Computed values

When Mg3Pt3CuZn2 (P-62m) is calculated with DFT-r2SCAN, the mean atomic volume is 15 Å³ per atom. We ran DFT-r2SCAN on Ni$_{2}$Pt$_{6}$Al (P4$_{2}$/mnm) and found that its mean atomic volume is 14 Å³ per atom.